ZnInGaO4 (R3m), Sb on Zn's site, ordered model, charge +1
functional: r2SCAN
Sb self-force constant along the softest principal axis: 15.4 eV/Å²
intermediate principal on-site spring constant k_mid of antimony: 16.2 eV/Å²
Sb self-force constant along the stiffest principal axis: 16.6 eV/Å²